optB88-vdW//r2SCAN+rVV10 run on clean (0001) surface of ruthenium, full inhibitor layer of benzotriazole (bound by benzotriazole → C6H5N3*), surface cell area 1.57 nm², 1.9 molecules nm⁻² (remark: r2SCAN+rVV10 missed its lab check on layers' densities and losses) finished: mean reaction energy per molecule = -3.47 eV, reaction energy of putting back the most weakly held molecule = -2.95 eV
ωB97M-V//ωB97X-D3(BJ) run on the gas-phase dissociation GeH2I2⁺ (rearranged) → GeHI2 + H⁺ (remark: not checked against measurements) finished: dissociation energy at 0 K = 7.48 eV
one-shot HSE06 on r2SCAN+rVV10 orbitals and geometries run on freestanding (110)-oriented HfO2 thin film 8 cation layers thick, cut from the ferroelectric orthorhombic Pca2_1 phase, bulk P along [001], H2O surface density of 5 per 36 Å² on each of the two faces (remark: not checked against measurements) finished: energy relative to the bulk monoclinic (P21/c) phase and free H2O at 0 K = -120.8 meV per cation, energy of the crystal that it was cut from relative to the bulk monoclinic (P21/c) phase = 71.9 meV per cation
r2SCAN-D4//PBE0-D3(BJ) run on gas-phase reaction GeH2(PMe3) → GeH2 + PMe3 (remark: not checked against measurements) finished: bond dissociation enthalpy at 298 K = 164.6 kJ/mol
PBE0-D3(BJ) run on gas-phase reaction Nb(SiMe3)Cl4 → NbCl4 + SiMe3 finished: Nb-Si distance to the leaving ligand in the reactant = 2.685 Å, total Wiberg-Mayer bond order to the leaving ligand = 0.78, relaxed force constant of the bond that breaks = 111 N/m, Bader charge on the leaving ligand in the reactant = 0.19 e, electronic dissociation energy to unrelaxed fragments = 214 kJ/mol
DD-PBE0 run on interstitial O2 molecule in amorphous In-Ga-Zn oxide (In:Ga:Zn = 3:1:1) (remark: a learned potential made the glass; not checked against measurements, and a related check on crystals missed) finished: standard deviation over sites beside voids of the effective correlation energy U = 0.33 eV
PBEsol ΔSCF on r2SCAN+rVV10 geometries run on pristine am-InGaZnO4 surface, Ta atom (bonded to 5 N, and to O of the surface) of intact adsorbed Ta(NMe2)5, coverage 0.86 × 10¹⁴ cm⁻² (remark: not checked against measurements; one small patch, and a learned potential made the glass; partly dissociated, with a bond stretched by over 18%; at best metastable, as a reacted form is lower; a bond of the surface opens; less sure for a transition metal in a compound) finished: core-level Ta 4f7/2 binding-energy shift (relative to Ta bonded to 5 N in gaseous Ta(NMe2)5) = 1.22 eV
r²SCAN run on zinc-blende Si0.5Ge0.5, C at an interstitial site (C_{i}), an ordered alloy, charge -1, Cs symmetry, local vibrational mode: the highest of 3 finished: harmonic wavenumber = 1029 cm-1, harmonic wavenumber (64-site cell, one k-point) = 1040 cm-1, harmonic wavenumber (¹³C in place of ¹²C at the defect's C) = 996 cm-1
B2GP-PLYP-D3(BJ)//ωB97X-D3(BJ) run on ion-pair production in the gas phase (e + RuCl(CO) → Ru(CO)⁺ + Cl⁻ + e) (remark: not checked against measurements; a ground state's spin is unsure) finished: thermochemical threshold energy at 0 K = 7.63 eV
r²SCAN run on Σ3 (112)[1-10] symmetric tilt grain boundary of CsCl-structured NiAl with substitutional Co on Al sites, 1.24 solute atoms/nm² finished: shortest Co-Ni distance = 2.44 Å, shortest Co-Al distance = 2.44 Å, expansion normal to the boundary, relative to the clean one = -0.01 Å, magnetic moment of the Co solute = 1.87 μB
r²SCAN run on a-In–Ga–Zn–O with cation ratio In:Ga:Zn = 1:3:2, O atom (bonded to 2 Ga and 1 Zn; 3.37 Å from the defect) at interstitial H (charge -1; as H on metal; nearest metals Zn at 1.7 Å, Zn at 1.7 Å, Ga at 2.8 Å, Ga at 3.0 Å and Ga at 3.4 Å) (remark: not checked against measurements; a learned potential made the glass; usually not the lowest form at this charge; without the cell's charged background, about 0.2 eV higher per unit of positive charge; with the core hole its sign may differ) finished: initial-state O 1s binding-energy shift (relative to its element's mean in the defect-free film) = 0.28 eV, initial-state O 1s binding-energy shift (relative to the same atom without the defect) = 0.26 eV
r2SCAN+rVV10 run on Si32C16O48H32 model of organosilicate glass (SiCOH) in which one bridge in four is CH2, one Kr atom, at rest in the lowest-energy site of one cell, centered 3.05 Å from the nearest atom of the pristine glass, shortest contact Kr–H 3.11 Å (remark: the glass is a bond-switching model) finished: harmonic wavenumber of the guest with the glass held still (highest mode) = 40 cm-1, harmonic wavenumber of the guest with the glass held still (2nd highest mode) = 20 cm-1, harmonic wavenumber of the guest with the glass held still (3rd highest mode) = 10 cm-1
GGA-PBEsol run on Mo (molybdenum) in Im-3m, Sb at a substitutional site (SbMo) (remark: this method missed its lab check) finished: relaxation volume = 3.6 Å³, slope of the formation energy with tensile biaxial strain in the (110) plane = -69 meV/%, slope of the formation energy with tensile strain under uniaxial stress along [100] = -31 meV/%
DD-r2SCAN run on cubic boron arsenide in F-43m, vacancy–H defect pair (V_{B}–H_{i}), energetically preferred configuration in each charge state (remark: not checked against measurements) finished: lowest principal value of the elastic dipole (positive if it expands the crystal) (charge 0) = 0.5 eV, middle principal value of the elastic dipole (positive if it expands the crystal) (charge 0) = 0.5 eV, highest principal value of the elastic dipole (positive if it expands the crystal) (charge 0) = 8.6 eV
r2SCAN+rVV10 run on polar orthorhombic (Pca21) HfO2 with Sr on 3.12% of the cation sites and compensating vacancies on 1.56% of the O sites, (001) film, biaxial strain ε = -2%, one quasi-random cation arrangement in a Hf31SrO63 cell finished: effective coordination number of Sr = 6.2, mean bond length of Sr = 2.418 Å, effective coordination number of Hf = 6.7, mean bond length of Hf = 2.113 Å, effective coordination number of O = 3.4, mean bond length of O = 2.113 Å
r2SCAN on HSE06 geometries run on 4H-silicon carbide, B–vacancy defect pair (BSi–VC), 4H host, C-sublattice h site and Si-sublattice k site, 0 charge state, spin-1/2, near-Cs symmetry finished: net spin on all the B atoms = 0.00 electrons, net spin on all the C atoms = 0.26 electrons, net spin on all the Si atoms = 0.74 electrons